With r2SCAN+rVV10, we obtain for Ca3BiI3 (Pm-3m) a CBM effective mass of 0.45 m0.